Computed values

formula, space group, system, theory, result
As3BiNi4, "Pmm2, orthorhombic", -1% uniaxial strain parallel to [100], PBE, longest center-to-vertex distance in the As coordination polyhedron 2.776 Å; mean lateral strain ε_lat 0.407 %
NbAsP, Cm, -0.75% uniaxial strain along [010], PBEsol, longest center-to-vertex distance in the As coordination polyhedron 3.342 Å; mean lateral strain ε_lat 0.157 %
As4CoMn, "P2/m, monoclinic", (001) plane strained biaxially by -2%, PBEsol, longest center-to-vertex distance in the As coordination polyhedron 2.491 Å; strain along the (001) plane normal 0.770 %
As3In4P, "Cmm2, orthorhombic", (100) plane strained biaxially by +2.4%, PBE, longest center-to-vertex distance in the As coordination polyhedron 2.720 Å; strain along the (100) plane normal -1.516 %
In3AlSb3As, Pm, +2.4% uniaxial strain along [010], PBE, longest center-to-vertex distance in the As coordination polyhedron 2.736 Å; mean lateral strain ε_lat -0.698 %
AsNb2P, "Imm2, orthorhombic", -0.75% uniaxial strain parallel to [001], PBEsol, longest center-to-vertex distance in the As coordination polyhedron 2.599 Å; mean lateral strain ε_lat 0.200 %
AsBrInTl, "Fmmm, orthorhombic", (100) plane strained biaxially by +1%, PBEsol, longest center-to-vertex distance in the As coordination polyhedron 2.647 Å; strain along the (100) plane normal -0.616 %
Al3P2As, Imm2, +1% uniaxial strain along [001], PBEsol, longest center-to-vertex distance in the As coordination polyhedron 2.457 Å; mean lateral strain ε_lat -0.334 %
Al3B5As8, Pm, at 1.5 GPa, PBE+D3(BJ), longest center-to-vertex distance in the As coordination polyhedron 2.177 Å; volumetric strain -1.880 %
Al2As3Ga, "Imm2, orthorhombic", (001) plane strained biaxially by +2%, PBEsol, longest center-to-vertex distance in the As coordination polyhedron 2.484 Å; strain along the (001) plane normal -2.024 %
As2BaGa2, "P21/c, monoclinic", (010) plane strained biaxially by -3%, PBEsol, longest center-to-vertex distance in the As coordination polyhedron 2.565 Å; strain along the (010) plane normal 2.576 %
AsGaIn2Sb2, "Pmn21, orthorhombic", +2.4% uniaxial strain parallel to [100], PBEsol, longest center-to-vertex distance in the As coordination polyhedron 2.694 Å; mean lateral strain ε_lat -0.660 %
AsB6N5, "Cm, monoclinic", P = 8 GPa, r²SCAN, longest center-to-vertex distance in the As coordination polyhedron 1.894 Å; volumetric strain -2.559 %
As2GaIn2Sb, "Imm2, orthorhombic", (001) plane strained biaxially by +0.75%, PBE, longest center-to-vertex distance in the As coordination polyhedron 2.694 Å; strain along the (001) plane normal -0.735 %
As2In5P3, "Cm, monoclinic", -1.2% uniaxial strain parallel to [010], r²SCAN, longest center-to-vertex distance in the As coordination polyhedron 2.639 Å; mean lateral strain ε_lat 0.323 %
As3Ga7InP5, "Cm, monoclinic", +1% uniaxial strain parallel to [010], PBE, longest center-to-vertex distance in the As coordination polyhedron 2.507 Å; mean lateral strain ε_lat -0.218 %
AlAsBiIn, "Pmm2, orthorhombic", -, PBEsol, longest center-to-vertex distance in the As coordination polyhedron 2.671 Å
As3BGa2, "Imm2, orthorhombic", (010) plane strained biaxially by -3%, PBE, longest center-to-vertex distance in the As coordination polyhedron 2.467 Å; strain along the (010) plane normal 1.609 %
As2HfOs2Ti, "Amm2, orthorhombic", (100) plane strained biaxially by +0.5%, LDA, longest center-to-vertex distance in the As coordination polyhedron 2.848 Å; strain along the (100) plane normal -0.625 %
AsSb3Se3Te3, "Cm, monoclinic", P = 4 GPa, PBE+D3(BJ), longest center-to-vertex distance in the As coordination polyhedron 2.681 Å; volumetric strain -9.957 %
AsTaTe4, "Cmmm, orthorhombic", P = 0.5 GPa, PBE, longest center-to-vertex distance in the As coordination polyhedron 2.931 Å; volumetric strain -1.037 %
AsGa4PSb2, "Cm, monoclinic", (001) plane strained biaxially by -1.6%, PBEsol, longest center-to-vertex distance in the As coordination polyhedron 2.457 Å; strain along the (001) plane normal 1.204 %
As4Ca3In2, "Pnnm, orthorhombic", (010) plane strained biaxially by +1.5%, PBEsol, longest center-to-vertex distance in the As coordination polyhedron 3.405 Å; strain along the (010) plane normal -0.914 %
Al4AsP3, "Amm2, orthorhombic", (001) plane strained biaxially by -1.2%, LDA, longest center-to-vertex distance in the As coordination polyhedron 2.411 Å; strain along the (001) plane normal 1.226 %
As2Ni, "C2/c, monoclinic", +2% uniaxial strain parallel to [001], PBEsol, longest center-to-vertex distance in the As coordination polyhedron 2.488 Å; mean lateral strain ε_lat -0.551 %
Al3As2P, "Imm2, orthorhombic", +1% uniaxial strain parallel to [100], PBE, longest center-to-vertex distance in the As coordination polyhedron 2.481 Å; mean lateral strain ε_lat -0.246 %
As4Mo3Nb, "Pm, monoclinic", (001) plane strained biaxially by -0.5%, PBEsol, longest center-to-vertex distance in the As coordination polyhedron 2.950 Å; strain along the (001) plane normal 0.496 %
LiCa4GaAs4, Cm, +2.4% uniaxial strain along [001], PBE, longest center-to-vertex distance in the As coordination polyhedron 3.109 Å; mean lateral strain ε_lat -0.567 %
In2Ga3AsN4, P1, +2.4% uniaxial strain along [001], PBEsol, longest center-to-vertex distance in the As coordination polyhedron 2.521 Å; mean lateral strain ε_lat -0.638 %
In2Ga3AlAs6, Cm, -1% uniaxial strain along [100], PBEsol, longest center-to-vertex distance in the As coordination polyhedron 2.613 Å; mean lateral strain ε_lat 0.232 %
Al5As4GaSb2, "P1, triclinic", (100) plane strained biaxially by +1%, PBE, longest center-to-vertex distance in the As coordination polyhedron 2.546 Å; strain along the (100) plane normal -0.547 %
AlAs4B3, "Imm2, orthorhombic", P = 4.5 GPa, r2SCAN+D3(BJ), longest center-to-vertex distance in the As coordination polyhedron 2.119 Å; volumetric strain -4.110 %